We ran r2SCAN meta-GGA on an O atom (bonded to 3 In and 1 Ga; 2.69 Å from the defect) at interstitial H (charge -1; as H on metal; nearest metals In at 1.8 Å, In at 2.2 Å, In at 2.5 Å, In at 3.0 Å and In at 3.2 Å) in a-InGaO (In:Ga = 2:1) (remark: not checked against measurements; a learned potential made the glass; usually not the lowest form at this charge; includes a lasting rearrangement of the glass; without the cell's charged background, about 0.2 eV higher per unit of positive charge; with the core hole its sign may differ) and found that its O 1s XPS binding energy shift (initial-state approximation) referenced to the mean of all O sites in the defect-free film is 0.07 eV and its O 1s binding energy shift in the initial-state approximation, relative to the same atom without the defect is -0.01 eV.

When gaseous CoOCl (name: chlorooxocobalt) is calculated with r2SCAN-D4//ωB97X-D3(BJ) (remark: not checked against measurements; the double hybrid and the other functionals disagree), the VIE is 10.90 eV.

When a free-standing Hf<sub>0.5</sub>Zr<sub>0.5</sub>O<sub>2</sub> slab (parent phase: polar orthorhombic Pca21, orientation: (011), cation layers: 8) (c-axis polarization, Hf and Zr occupying alternate planes, 1×2 lateral cell, adsorbed OH⁻ on the positive face and H⁺ on the negative face, each at a coverage of 3 per 75 Å²) is calculated with r2SCAN on r2SCAN+rVV10 geometries (remark: not checked against measurements; includes the effect of the field from its faces' net charge; it may have no barrier to the lower form; rough, as the bare film leaves this phase; only metastable), the H<sub>2</sub>O adsorption energy per pair of charges placed on the faces, relative to the clean slab (negative if exothermic) is -1.152 eV.

We ran RPBE on r2SCAN geometries on amorphous ZrB<sub>2</sub> with one Zr atom replaced by Mo (mean across local environments, one per site) (remark: not checked against measurements; a learned potential made the glass; the electronic state varies in some hops; sites were chosen for an easy hop of the host's atom) and found that its barrier to jump into a neighbouring Zr vacancy is 2.17 eV and its difference in vacancy-mediated diffusion activation energy from Zr self-diffusion, taken as barrier difference less vacancy binding energy is 0.84 eV.

We ran rev-vdW-DF2 with HSE06 band edges on a Co-for-Ga substitution (CoGa) in gallium monoarsenide (μ<sub>i</sub> = μ<sub>i</sub>(pure element) for every species) (remark: not checked against measurements) and found that its energy of defect formation with the Fermi level at the gap centre is 1.55 eV and its energetically most favorable charge state, Fermi level halfway between VBM and CBM is -1 e.

We ran transition-state theory on rev-vdW-DF2//r2SCAN+rVV10 on the reaction O-H* + MoCl5 → O-MoCl4* + HCl at a full inhibitor layer of CF3COOH (bound by CF3COOH + OH* → C2O2F3* + H2O; 3.6 per nm²) on amorphous Al<sub>2</sub>O<sub>3</sub> with 7.2×10¹⁴ OH/cm² (lateral cell area 1.11 nm², under 10 Pa of gas) (remark: not checked against measurements; one patch of a glass that a learned potential made; the slab has a lower form; with estimated vibrations) and found that its Arrhenius activation energy of the surface reaction starting from the adsorbed state at 400 °C is 2.09 eV, its log10(k/s⁻¹) from the adsorbed state at 400 °C is -2.5, its common logarithm of the rate coefficient for the reverse process (per second) at 400 °C is 6.2 and its log10 of the reactive uptake coefficient at 400 °C is -18.4.

When SiCl<sub>3</sub>N(CH<sub>3</sub>)<sub>2</sub>/CoSi<sub>2</sub>(111) (Si-terminated) is calculated with RPBE//rev-vdW-DF2 (remark: the same calculation in rev-vdW-DF2 missed its lab check), the adsorption energy, with more negative values meaning stronger binding is 0.36 eV and the formation energy relative to CH<sub>4</sub>(g), NH<sub>3</sub>(g), SiH<sub>4</sub>(g), HCl(g) and H<sub>2</sub>(g) is 0.17 eV.

We ran r2SCAN meta-GGA on an H atom (neighbours Zn at 1.60 Å (which has 3 O), In at 1.90 Å (5 O); nearest O at 2.59 and 2.61 Å) at an O vacancy holding two H (charge 0; as two H on metals; the missing O was bonded to 3 In and 1 Zn; nearest metals Zn at 1.9 Å, In at 2.2 Å, In at 2.2 Å, In at 2.3 Å and Zn at 3.0 Å) in amorphous InGaZnO<sub>4</sub> (remark: such values missed their lab check, which had only other elements; a learned potential made the glass) and found that its quadrupolar coupling C_Q(²H) is 0.073 MHz and its electric field gradient asymmetry parameter is 0.30.

When the gas-phase reaction Hf(tBu)Cl3 → HfHCl3 + Me2C=CH2 is calculated with ωB97M(2)//PBE0-D3(BJ) (remark: not checked against measurements), the heat of reaction at 298 K (ΔH, negative if exothermic) is 119.8 kJ/mol.

We ran harmonic transition-state theory on RPBE//rev-vdW-DF2 on the elementary step CH<sub>2</sub>C(CH<sub>2</sub>)OH* + * → CH<sub>2</sub>C(CH<sub>2</sub>)O* + H* on Cu(111) and found that its log10(k<sub>f</sub>/s⁻¹) at 200 °C is 4.0, its log10(k<sub>f</sub>/s⁻¹) at 300 °C is 5.5, its log10(k<sub>f</sub>/s⁻¹) at 400 °C is 6.5 and its common logarithm of the rate constant of the back reaction in s⁻¹ per site, at 300 °C and unit coverages is 7.4.

We ran r2SCAN+rVV10 on Nd-doped tetragonal (P42/nmc) HfO<sub>2</sub> with Nd on 6.25% of cation sites and compensating vacancies on 1.56% of O sites (no applied stress, one SQS realization with cell contents Hf<sub>30</sub>Nd<sub>2</sub>O<sub>63</sub>) (remark: this method missed its lab check; the tetragonal cell is distorted, and is tetragonal only on average) and found that its ⟨ε^S⟩, static relative permittivity is 37.5, its ε<sub>min</sub>^S (static, smallest principal value) is 23.7, its intermediate principal value of the clamped static dielectric tensor is 32.3 and its highest principal component of the static clamped-strain permittivity is 56.3.

We ran HSE06 on r2SCAN geometries on an O atom (bonded to 2 Ga and 1 Zn at 1.84 to 2.03 Å) in amorphous 1:3:2 indium-gallium-zinc oxide (defect-free, melt-quenched sample 5) (remark: such values missed their lab check; a learned potential made the glass) and found that its ¹⁷O QCC (C_Q) is 3.86 MHz.

We ran r2SCAN+rVV10 with PBEsol's Born charges and ε∞ on rutile TiO<sub>2</sub> with 2 Ti replaced by Al and 1 oxygen vacancy in a supercell of 8 formula units (lowest-energy configuration found, (110) film under +2% biaxial strain, space group Cm, ideal rutile axes with a ≤ b, single domain at 0 K and constant strain) (remark: this method missed its lab check; the cell is polar, so this may be a frozen ferroelectric's response; r2SCAN+rVV10 missed a lab check of how strain shifts anatase's soft mode; undoped rutile TiO2 comes out much too soft) and found that its field-induced polarization perpendicular to the film at 1 MV/cm, for the softer field polarity is 4.56 μC/cm² and its energy-storage density W at 1 MV/cm normal to the film in the softer sense is 2.51 J/cm³.

We ran ωB97M-V//ωB97X-D3(BJ) on the gas-phase ion-pair formation e⁻ + Al(OMe)3 → Al(OMe)2⁺ + OCH3⁻ + e⁻ (remark: not checked against measurements) and found that its thermodynamic energy threshold E<sub>thr</sub> at 0 K is 10.17 eV.

When the reaction La* + en(g) → La(en)* (en = ethylenediamine) at a top La atom (originally bonded to 9 F) on LaF3(0001) (1.33 nm² cell) is calculated with r2SCAN+rVV10 (remark: not checked against measurements), the reaction energy of the ligand's uptake is -1.64 eV.

We ran rev-vdW-DF2//r2SCAN+rVV10 on the reaction 1/2 S2(g) → S(surface) on Ni(100) surface carrying 1.0 adsorbed sulfur atoms per nm², with no termination before adsorption (0.96 nm² surface cell) (remark: r2SCAN+rVV10 missed its lab check) and found that its ΔE<sub>r</sub> averaged over coverage from 0 to this value is -3.56 eV.

We ran optB88-vdW//rev-vdW-DF2 on an adlayer of CH on Ru(10-15) (1.35 nm² cell) and found that its mean reaction energy per adsorbate for forming the adlayer from CH<sub>4</sub>(g) and H<sub>2</sub>(g), at 0.7 nm⁻² is 0.51 eV, its mean reaction energy per adsorbate for forming the adlayer from CH<sub>4</sub>(g) and H<sub>2</sub>(g), at 3.0 nm⁻² is 0.46 eV, its mean reaction energy per adsorbate for forming the adlayer from CH<sub>4</sub>(g) and H<sub>2</sub>(g), at 5.9 nm⁻² is 0.63 eV, its mean reaction energy per adsorbate for forming the adlayer from CH<sub>4</sub>(g) and H<sub>2</sub>(g), at 8.9 nm⁻² is 0.73 eV, its mean reaction energy per adsorbate for forming the adlayer from CH<sub>4</sub>(g) and H<sub>2</sub>(g), at 11.8 nm⁻² is 0.79 eV and its mean reaction energy per adsorbate for forming the adlayer from CH<sub>4</sub>(g) and H<sub>2</sub>(g), at 12.6 nm⁻² is 0.90 eV.

When the first transition state in the aqueous cleavage of the Si-O bond of Si(CH2SiH3)(OH)2-OSiH3 (a cluster model of a low-k film or a silane's monolayer) by acid hydrolysis with H3O⁺ (3 further explicit waters, etchant at 1 mol/L, associative path; at this point: Si-O forms and H transfer) is calculated with B3LYP-D4/C-PCM, the Si–O distance to the leaving group is 1.839 Å, the magnitude of the imaginary wavenumber is 451 1/cm, the forming Si–O bond distance is 2.031 Å and the angle between the incoming and leaving groups at the reaction center is 176 °.

We ran ωB97M-V//ωB97X-D3(BJ) on the gas-phase electron-impact dissociative ionization e + W(CO)<sub>4</sub>(N<sub>2</sub>) → W(CO)<sub>3</sub>(N<sub>2</sub>)⁺ + CO + 2e (remark: not checked against measurements; far from the other functionals) and found that its thermodynamic energy threshold E<sub>thr</sub> at 0 K is 9.41 eV.

We ran optB88-vdW//rev-vdW-DF2 on the surface reaction CCHCHCC_ads → CHCC_ads + CHC_ads over Mo(111) (remark: not checked against measurements) and found that its Δ<sub>r</sub>E for separately adsorbed species is -0.25 eV.

When the reaction O-H* + Si2Cl6 → O-Si(SiCl3)Cl2* + HCl at a full inhibitor layer of (dimethylamino)trimethylsilane (bound by SiMe3(NMe2) + H* → SiC3H9* + C2H7N; 2.8 per nm²) on amorphous SiO2 with 4.1 OH per nm² (1.45 nm² cell, gas at 10 Pa) is calculated with transition-state theory on rev-vdW-DF2//r2SCAN+rVV10 (remark: not checked against measurements; one patch of a glass that a learned potential made; the slab has a lower form; with estimated vibrations), the log10(k/s⁻¹) from the adsorbed state at 400 °C is -7.6.

We ran ωB97M-V/SMD//B3LYP-D4 on the second TS in the aqueous In-P bond-breaking reaction between HF and the InCl<sub>2</sub>(H<sub>2</sub>O)-PH<sub>2</sub> cluster model of InP (3 further explicit waters, etchant at 1 mol/L, a path on which the metal first binds the new group; at this point: H transfer) and found that its Wiberg bond index of the In–P bond to the leaving group is 0.74, its intrinsic atomic orbital (IAO) charge on the In center is 1.19 e and its leaving-phosphorus IAO charge is 0.05 e.

We ran LAK on r2SCAN geometries on diamond-structure Ge (Fd-3m) in which As replaces 1.56% of the atoms (N_As = 6.8×10²⁰ cm⁻³) (neutral dopants in a periodic supercell, undoped r2SCAN lattice parameters, without SOC, CBM taken at L) (remark: not checked against measurements) and found that its number of free electrons per dopant atom is 1.

When an O–vacancy defect pair (OS–VS) in zinc-blende ZnS in F-43m (minimum-energy geometry along the jump path) is calculated with HSE06 hybrid DFT (remark: a rival form or path lies close; not checked against measurements), the lowest principal elastic dipole moment at charge 0 (positive sign: defect expands the lattice) is -20.2 eV, the median of the three elastic dipole tensor eigenvalues for the defect with charge 0 (positive when the crystal tends to expand) is -20.0 eV and the largest principal value of the elastic dipole tensor in charge state 0 (positive for lattice expansion) is -11.6 eV.